Within r2SCAN+SOC, CdScCsCl6(11-20) surface in P312, #149 (13.3 Å film) (remark: doubtful: it includes the strain energy of another functional's geometry) is found to have a surface energy of 0.19 J/m².